Q: What does Boltzmann equation in r²SCAN, with Sc's mass set to 138.9 give for Al5Sc3O12 (space group Ia-3d, cubic) (temperature: 300, grain: 20, mass of: Sc, mass: 138.9)?
A: The mean relative phonon linewidth at room temperature (BTE, r2SCAN, one element's mass changed) is 2.57 %.

Task: estimate the r2SCAN result for inverse spinel Fe2NiO4(0 1 3) (space group Imma, orthorhombic) (remark: may be polar).
Answer: surface energy σ 1.60 J/m^2

Task: estimate the r2SCAN result for Sr2HgN (space group Cmcm).
Answer: transport spin polarization (negative if minority spins dominate) 0.00 %, minimum plasma frequency over all directions 1.13 eV, plasma frequency maximized over polarization directions 3.37 eV, ρ × λ 31.1 10⁻¹⁶ Ω m², ρ × λ (best axis) 22.1 10⁻¹⁶ Ω m² and worst-axis ρλ product 113.8 10⁻¹⁶ Ω m²

Task: estimate the Meep, on r²SCAN result for TiNi6Si (space group P4/mmm).
Answer: wire-grid polarizer extinction ratio at 193 nm 16.8 dB and wire grid polarizer transmission (193 nm) 28 %

Q: What does Boltzmann equation in r²SCAN+U give for V2SiO5 (space group Fddd, orthorhombic)?
A: The relative contribution of phonon coherences to the lattice thermal conductivity at room temperature (BTE, r2SCAN+U) is 6.89 % and the mean fractional linewidth ⟨Γ/ω⟩ at room temperature from the r2SCAN+U phonon Boltzmann equation is 1.43 %.

Task: estimate the r²SCAN+rVV10 result for SnOHBr (space group C2/m, monoclinic).
Answer: bulk modulus K 20 GPa

Task: estimate the r2SCAN result for ZnMg4O5 (space group I4/m, tetragonal) (temperature: 300).
Answer: r2SCAN BTE lattice thermal conductivity along c at room temperature 18.69 W m⁻¹ K⁻¹

Q: What does r²SCAN, quasi-harmonic to first order give for Pd2B (space group Pnnm, orthorhombic)?
A: The r²SCAN orientation-averaged coefficient of linear thermal expansion at room temperature is 9.38 ppm/K, the mean α_L (r²SCAN, 300–1000 K) is 10.5 ppm/K, the thermodynamic Gruneisen parameter γ_th at room temperature from the r2SCAN meta-GGA is 1.81 and the isochoric temperature derivative of pressure at room temperature from r2SCAN is 5.03 MPa/K.

Q: What does r2SCAN give for the (10-10) surface of Zr6CoGa2 (space group P-62m)?
A: The WF is 3.74 eV.

Task: estimate the r²SCAN+rVV10 result for WSn3O6 (space group C2/c, monoclinic).
Answer: atomic volume 16.2 Å³ per atom

Q: What does HSE06 give for monoclinic Nb12O29 (remark: the magnetic order is undecided)?
A: The magnetic moment per atom is 0.04 Bohr magnetons per atom.

Task: estimate the r2SCAN result for InNi2Ca2 (space group Cmmm, orthorhombic).
Answer: mass density 4.84 g/cc, signed distance to the hull of all other phases (positive above) 72 meV/atom, cohesion energy 3.41 eV/atom and density of states at the Fermi level 0.62 per eV per atom